rev-vdW-DF2 gives PF3 adsorbed on Ni-terminated δ-Ni2Si(100) (axes b < a < c) precovered with 1.9 PF3 per nm² (1.05 nm² cell) a nearest-neighbour P_ads–Ni_surf distance of 2.08 angstrom and a longest F–P bond in the adsorbed species of 1.58 angstrom.